Computed values

ordered Sc0.5In0.5N (No. 166) was studied in r²SCAN (remark: doubtful: it includes the strain energy of another functional's geometry), where its ΔH_f equals -1.1 eV per atom. ordered Ta0.5Nb0.5C (No. 174) (under biaxial strain of -2% in the (10-10) plane) was studied in PBEsol, where its volume per atom equals 12 Å3/atom. Within PET-OMat-S+D3(BJ) (machine-learned potential), In4PAs2Sb (No. 38) is found to have a volume per atom of 29 Å3/atom. Within PBE, NbAlC2 (No. 186) is found to have a calculated density of 4.467 g/cc, an avg. NN distance r_NN of 2.013 Å, a lattice parameter a of 3.405 Å and a c of 10.66 Å. ordered SnS0.5Se1.5 (No. 164) was studied in HSE06, where its computed band gap equals 0.0 eV. ordered In0.5Ga0.5Se (No. 160) was studied in PET-OMAD-S+D3(BJ) (machine-learned potential) (remark: without LO-TO splitting), where its highest phonon wavenumber at q = 0 (without LO–TO splitting) equals 266 cm^-1. Within PBEsol, TiSnPb2O6 (No. 99) (under biaxial strain of +1% in the (001) plane) is found to have an E_strain of 1.933 meV per atom and a mean in-plane normal stress in the tension-positive convention of 2.369 GPa. TiSiC2 (No. 160) (under biaxial strain of +2% in the (0001) plane) was studied in PBEsol, where its volume per atom equals 12 Å3/atom.